bilayer of GaSe-type In2SSe (S-In-In-Se from the bottom) sliding from AbbA BaaB to AbbA CbbC stacking, anion positions in capital letters, lowest atomic plane first / r2SCAN+rVV10 (remark: not checked against measurements) / magnitude of the electrostatic potential step across a lone GaSe-type In2SSe layer on this lattice 0.173 V / change in the electrostatic potential step (vacuum above minus below) 18.4 mV / switchable 2D polarization (half the magnitude of the change in the vertical dipole per area) 0.082 pC/m / interlayer binding energy (in AbbA BaaB stacking) 14.92 meV/Å² / sliding barrier (out of AbbA BaaB stacking) 19.45 meV per unit cell / sliding barrier per area (out of AbbA BaaB stacking) 1.455 meV/Å²